Computed values

With optB88-vdW//r2SCAN+rVV10, we obtain for the reaction AlMe3 → AlMe2* + Me* (AlMe3 = trimethylaluminium) at a full inhibitor layer of (dimethylamino)trimethylsilane (bound by SiMe3(NMe2) → SiC5H14N* + ½ H2; 1.9 per nm²) on bare (0001) face of ruthenium (lateral cell area: 1.57 nm²) (remark: not checked against measurements; other bonds change too; the inhibitors move aside, over an unknown barrier) a reaction energy (from the separated reactants to the adsorbed products) of -1.43 eV.
Calculations on vacancy-compensated Sr-doped Pca2₁ ZrO₂, Sr on 6.25% of cation sites and vacancies on 3.12% of O sites (coherently strained (001) film, +2% biaxial, disorder represented by one Zr₃₀Sr₂O₆₂ quasirandom cell, single ferroelectric domain, 1-axis long, 3-axis parallel to the fluorite-referenced polarization) with DFT-LDA (remark: not checked against measurements) yield a piezoelectric constant d33,f of a clamped film (along its normal) of -6.87 pm/V.
With RPBE, we obtain for MnP-type NiSi with Cu substituted on Si sites at the (011) twin boundary (one segregated atom for every 0.66 nm² of boundary) (remark: not checked against measurements) a Rice-Wang change in the work of separation per solute atom (negative if embrittling) (solute at its most stable site on either fracture surface) of -0.26 eV.
With r2SCAN ΔSCF, we obtain for a Ga atom (with a share of the trapped electrons; neighbours O at 1.82, 1.88 and 1.93 Å; nearest metal Ga at 2.35 Å; 4.18 Å from the defect) at interstitial H (charge -1; as a hydroxyl; nearest metals Zn at 2.3 Å, Zn at 2.4 Å, Ga at 2.4 Å, Zn at 2.7 Å and Zn at 2.9 Å) in a-InGaZnO (In:Ga:Zn = 1:3:6) (remark: not checked against measurements; a learned potential made the glass; metals trap two of the electrons, and in HSE06 such forms are almost never as stable as charge +1; without the cell's charged background, about 0.2 eV higher per unit of positive charge) a core-level Ga 2p binding-energy shift (relative to its element's mean in the defect-free film) of -0.47 eV.
Calculations on the reaction SiCl2(g) + H* → SiHCl2* (insertion in a surface bond) at a surface Si atom on Si(001)-(2×1)-H surface with the in-plane lattice strained −1.5% from its unstrained value (2.29 nm² slab cell) with transition-state theory on rev-vdW-DF2//r2SCAN+rVV10 (remark: not checked against measurements) yield a log10 of the rate constant of crossing the barrier in s⁻¹ (from the adsorbed state, 800 °C) of 9.6 and a log10 of the rate constant of crossing the barrier in s⁻¹ (from the adsorbed state, 1000 °C) of 10.0.
With r2SCAN+rVV10, we obtain for HfO₂:(Sc,F) in the polar Pca2₁ phase, 3.12% cation-site Sc and 1.56% anion-site F (fully relaxed, single Hf₃₁ScO₆₃F SQS) a mean static permittivity (at fixed strain) of 20.7, a static permittivity along the long axis a (at fixed strain) of 18.5, a static permittivity along b (at fixed strain) of 22.3 and a static permittivity along the polar axis c (at fixed strain) of 21.3.
With r2SCAN meta-GGA, we obtain for an O atom (bonded to 1 Ga and 3 Zn; 3.19 Å from the defect) at an O vacancy holding one H (charge -1; as H on metal; the missing O was bonded to 1 Ga and 2 Zn; nearest metals Zn at 2.0 Å, Zn at 2.0 Å, Ga at 2.1 Å, In at 2.6 Å and Ga at 3.3 Å) in a-InGaZnO (In:Ga:Zn = 5:1:3) (remark: such values missed their lab check; a learned potential made the glass; metals trap two of the electrons, and in HSE06 such forms are almost never as stable as charge +1) a quadrupole coupling C_Q of ¹⁷O of -1.49 MHz and a field-gradient asymmetry η of 0.41.
Calculations on the gas-phase reaction RuF3 → RuF2 + F with ωB97M-V//PBE0-D3(BJ) (remark: not checked against measurements; spin-orbit coupling is treated only roughly) yield a reaction enthalpy at 298 K of 313.9 kJ/mol.
With HSE06 on r2SCAN+rVV10 geometries, we obtain for Hf₀.₅Zr₀.₅O₂:Ge (polar orthorhombic, Pca2_1) with Ge on 3.12% of cation sites and 1.56% of O sites vacant, the vacancies uncompensated (stress-free boundary conditions, one quasirandom Zr₁₆Hf₁₅GeO₆₃ simulation cell, whole-cell polarization switching that swaps polar and spacer layers) (remark: another path to the same state is lower) a calculated band gap (at the transition state) of 3.8 eV.
Calculations on random vacancies on the Mo sublattice of Mo₂N (dimolybdenum nitride) in I4₁/amd, no. 141 (12.0 defects per 100 lattice sites, i.e. 18% of the Mo sublattice, static lattice, directionally averaged) with r2SCAN + Kubo-Greenwood on PBEsol geometries (remark: not checked against measurements; the perfect host distorts too; even the perfect host changes shape in PBEsol, so it may not keep this structure) yield a residual resistivity of 178 μΩ cm and a residual resistivity per defect concentration of 15 μΩ cm per % of sites.
With HSE06 on r2SCAN geometries, we obtain for F-43m 3C-SiC with N impurities filling 3.12% of the Si sites (N_N = 1.5×10²¹ cm⁻³) (periodic dopant array, charge state q = 0, cell fixed to the undoped r2SCAN lattice, local symmetry 3m, no SOC) (remark: not checked against measurements) a magnetic moment per dopant of 1 μB, a magnetic moment on N of 0.20 μB and a magnetic moment on N's neighbors of 0.29 μB.
Calculations on the aqueous equilibrium [Cu(H2O)6]²⁺ + C2H3N4⁻ ⇌ [Cu(C2H4N4)(OH)(H2O)3]⁺ + 2 H2O (ligand, in any protonation state: 3-amino-1,2,4-triazole) with ωB97M-V/SMD//B3LYP-D4 with no outer waters (remark: this method missed its lab check; the method's mean absolute error on like measurements is 8.1 log units) yield a log10 of the binding constant at 25 °C of 15.4 and a standard Gibbs energy of reaction at 25 °C of -88.1 kJ/mol.
Calculations on bis(cyclopentadienyl)ruthenium adsorbed on a full inhibitor layer of trimethoxy(propyl)silane (bound by Si(nPr)(OMe)3 + H* → SiC5H13O2* + CH4O; 2.8 per nm²), less one molecule per cell, on amorphous SiO₂ surface with an OH density of 4.1 nm⁻² (10 Pa gas pressure, 1.45 nm² cell) with transition-state theory on ωB97M-V//r2SCAN+rVV10 (remark: not checked against measurements; one patch of a glass that a learned potential made; the slab has a lower form; with estimated vibrations) yield a log10 of the equilibrium fractional coverage by the intact molecule, ignoring reactions (250 °C) of -5.4.
With ωB97M(2)//PBE0-D3(BJ), we obtain for the gas-phase reaction Mo(O)Me4 → Mo(O)Me3 + Me a bond dissociation enthalpy at 298 K of 149.1 kJ/mol.
With B2GP-PLYP-D3(BJ)//ωB97X-D3(BJ), we obtain for dissociative electron attachment to gas-phase RuS₂ yielding RuS⁻ + S (remark: not checked against measurements; a ground state's spin is unsure; spin-contaminated) a thermochemical threshold energy at 0 K of 2.47 eV.
Experiment gives TaN (phase not stated) a work function of 4.3 eV (film, approximate, gate metal). With r2SCAN meta-GGA, we obtain for the (100) surface of TaN (tantalum nitride) in Fm3̄m, no. 225 (15.4 Å slab, cut between atomic planes 2.20 Å apart, with Ta and N outermost on both sides, reconstructed in a cell of 4.40 × 4.40 Å) (remark: in r2SCAN the structure is unstable, or nearly so, even before it's strained; may depend on the slab's thickness; r2SCAN probably overstates the clean faces' magnetism) a work function of 2.9 eV.
Calculations on dissociative electron attachment to gas-phase RuBr₂(CO)₃ yielding RuBr(CO)₃⁻ + Br with r2SCAN-D4//ωB97X-D3(BJ) (remark: not checked against measurements) yield a thermochemical threshold energy at 0 K of -0.29 eV.
Calculations on charge-compensated Gd-doped tetragonal ZrO₂ (P42/nmc) with Gd on 12.5% of cation sites and vacancies on 3.12% of O sites (fully relaxed, single Zr₂₈Gd₄O₆₂ SQS) with HSE06 on r2SCAN+rVV10 geometries (remark: not checked against measurements; 4f levels left out) yield a calculated band gap (counting any defect levels) of 5.6 eV.
With r2SCAN+rVV10, we obtain for tetragonal (P42/nmc) HfO2 with Al on 6.25% of the cation sites and Nb on 6.25% of the cation sites (clamped to the polar phase's (001) plane at +2% biaxial strain, in its own lowest orientation, one quasi-random Hf28Al2Nb2O64 cell) (remark: the tetragonal cell is distorted, and is tetragonal only on average) an effective coordination number of O of 2.9 and a mean bond length of O of 2.081 Å.
Calculations on a Se vacancy with added 2 H near the interface of amorphous HfO2 on monolayer WSe2 (1L-WSe₂ side of interface 1, defect-interface separation 1.6 Å) with HSE06+D3(BJ) (remark: one site in one model; this method missed its lab check) yield an isotropic W-183 hyperfine coupling of the atom with the most spin (charge state -1) of -36.6 MHz.
Calculations on Li on Ga's site in wurtzite GaN in P63mc (charge -2, atom: Ga with 4 N at 1.88 to 1.98 Å, 3.1 Å from the defect) with r2SCAN meta-GGA yield a Bader charge of Ga (ground state) of 1.61 e and a change in the Bader charge of Ga (from the perfect crystal) of 0.00 e.
Calculations on the ligand transfer F* + AlCl(CH3)2 → Cl* + AlF(CH3)2, which hands Cl to a top Zr atom (originally bonded to 6 F) on beta-ZrF₄ (100) (lateral cell area of 1.54 nm²) with rev-vdW-DF2//r2SCAN+rVV10 (remark: r2SCAN+rVV10 missed its lab check on barriers; a higher saddle may lie on the way; a lower path may exist) yield an activation barrier (from the adsorbed state) of 0.25 eV, a transition-state energy (relative to the separated reactants) of -1.15 eV, a reverse barrier (from the adsorbed products) of 0.21 eV and an overall barrier (largest rise from any state to a later one, desorption included) of 1.44 eV.
Calculations on fluorine incorporated in place of oxygen in an amorphous In-Zn-O network (In-to-Zn ratio of 1 to 2) (at an O site originally bonded to Zn at 1.95 Å, In at 2.15 Å, In at 2.23 Å, Zn at 2.46 Å, In at 2.48 Å) with HSE06 (relaxed in HSE06) (remark: a learned potential made the glass; not checked against measurements; one site in one model) yield a reaction energy of filling the O vacancy (negative if favourable) (from ½F2, charge 0 when empty and +1 when filled, Fermi level at the conduction band minimum) of -4.85 eV and a reaction energy of filling the O vacancy (negative if favourable) (from ½F2, charge +2 when empty and +1 when filled, Fermi level at the conduction band minimum) of -3.20 eV.
With LAK on r2SCAN geometries, we obtain for a Zn atom (bonded to 4 O at 1.89 to 2.01 Å) in a-InGaZnO (In:Ga:Zn = 1:2:1) (defect-free, melt-quenched sample 2) (remark: such values missed their lab check; a learned potential made the glass) a quadrupole coupling C_Q of ⁶⁷Zn of 29.3 MHz.
With DD-RSH-CAM, we obtain for a hydrogen interstitial (Hᵢ) in α-quartz germanium dioxide in P3₁21, no. 152 (remark: the host's gap may be too wide; not checked against measurements) a transition level above valence band (+1/-1) of 6.95 eV and a transition level below conduction band (+1/-1) of 1.71 eV.
With scalar-relativistic CCSD(T), we obtain for the B + Xe system (two neutral atoms in free space) (most stable electronic state found, E = 0 for the dissociated atoms) (remark: not checked against measurements) an interaction energy (1.2 Å apart) of 31.80 eV, an interaction energy (1.3 Å apart) of 21.53 eV, an interaction energy (1.4 Å apart) of 14.61 eV, an interaction energy (1.5 Å apart) of 9.989 eV, an interaction energy (1.6 Å apart) of 6.903 eV and an interaction energy (1.8 Å apart) of 3.438 eV.
With rev-vdW-DF2//r2SCAN+rVV10, we obtain for an inhibitor layer of (dimethylamino)trimethylsilane (bound by SiMe3(NMe2) → SiC5H14N* + ½ H2) on bare (110) face of tungsten (lateral cell area: 1.48 nm²) (remark: r2SCAN+rVV10 missed its lab check on layers' densities and losses) a reaction energy per added molecule (from 0 to 0.7 per nm²) of -1.39 eV, a reaction energy per added molecule (from 0.7 to 1.3 per nm²) of -1.15 eV and a reaction energy per added molecule (from 1.3 to 2 per nm²) of -1.09 eV.
Calculations on a Cl atom (bonded to Hf) of intact adsorbed HfCl4 on adsorbate-free Ir (111) facet (θ = 0.98 nm⁻²) with RPBE ΔSCF on r2SCAN+rVV10 geometries (remark: its lab check passed, but had no case like this; a charge-transfer final state, so the main line may lie higher) yield a core-level Cl 2p3/2 binding energy (from the Fermi level, calibrated to one measured line) of 198.25 eV.
Calculations on interstitial O in amorphous InGaZnO₄ (cooling rate of 270 × 10¹² K/s) (mean across sites) with HSE06 hybrid DFT (remark: a learned potential made the glass; not checked against measurements, and a related check on crystals missed; the RPA puts such levels lower in energy) yield a transition level below conduction band (0/-2) of 1.04 eV.
With r2SCAN+rVV10, we obtain for vacancy-compensated Ga-doped Pca2₁ ZrO₂, Ga on 6.25% of cation sites and vacancies on 1.56% of O sites (coherently strained (001) film, -1% biaxial, disorder represented by one Zr₃₀Ga₂O₆₃ quasirandom cell, single ferroelectric domain, 1-axis long, 3-axis parallel to the fluorite-referenced polarization) (remark: not checked against measurements) a piezoelectric constant e33 of -0.90 C/m², a piezoelectric constant e31 of -0.62 C/m², a piezoelectric constant e32 of -1.94 C/m², a piezoelectric constant e15 of -0.05 C/m² and a piezoelectric constant e24 of 1.03 C/m².
With r2SCAN with a full core hole, we obtain for an O atom (neighbours Ga at 1.84 Å (which has 3 O), Zn at 1.96 Å (4 O), In at 2.07 Å (6 O); 3.0 Å from the defect) at an O vacancy (charge 0; the missing O was bonded to 1 Ga and 2 Zn; nearest metals Zn at 1.5 Å, Ga at 1.6 Å, Zn at 1.8 Å, Zn at 3.4 Å and In at 3.6 Å) in amorphous In-Ga-Zn oxide (In:Ga:Zn = 1:1:4) (1 eV broadening, energy scale calibrated to ZnO's measured peak) (remark: such values missed their lab check; a learned potential made the glass) an onset of the O K-edge absorption (where the cross-section reaches 0.25 Mb) of 531.33 eV, a centroid of the O K-edge absorption (over 528 to 548 eV) of 538.81 eV, a peak energy of the O K-edge absorption (1st of 3 peaks) of 534.3 eV, a peak energy of the O K-edge absorption (2nd of 3 peaks) of 537.2 eV and a peak energy of the O K-edge absorption (3rd of 3 peaks) of 544.1 eV.
Calculations on a free-standing [110] nanowire (d = 1.31 nm) of CoAl (cobalt aluminide) in Pm3̄m, no. 221 (48-atom Al₂₄Co₂₄ repeat unit, axial transport at 300 K, atomic-sphere projection) with DFT (PBEsol) (remark: the k-mesh may miscount a channel) yield a share of the ballistic conductance (on the undercoordinated atoms) of 74.0 %.